Calculated properties

Na2ZnS2 in P21/c | HSE06@PBE | calculated VBM–CBM gap 3.3 eV
SnGeO4 in Cmmm, sheared by +1.8% between the [001] and [010] axes | MACE-MPA-0 (machine-learned potential) | lowest zone-center optical phonon frequency (negative if imaginary) 123.5 cm⁻¹
Sn4SSe3 in Pm, +1% uniaxial deformation along [001] | rev-vdW-DF2 | energy difference ΔE with respect to the unstrained lattice 0.376 meV/atom | uniaxial tensile stress (negative in compression) 0.467 GPa
ScAu2CrO4 in P-3m1 | r2SCAN meta-GGA | largest local spin magnetic moment μ_spin 2.955 Bohr magnetons
2H-LiNbS2 in P63/mmc, external pressure of 2 GPa | HSE06@PBE | calculated lowest direct bandgap 2.043 eV
CrTe2 in Pa-3, spins ferromagnetic | LAK | calculated VBM–CBM gap 0.0 eV
Pb2BiNbO6 in Pmm2, with the lattice vectors of Ba2BiNbO6 | revTPSS (remark: doubtful) | hole effective mass (harmonic mean over directions) 1.362 m0
1T-HfSe2 in P-3m1, -1.5% biaxial strain in the (0001) plane | HSEsol | calculated VBM–CBM gap 0.6 eV; vs measured: unstrained HfSe2 (P-3m1): band gap = 1.1 eV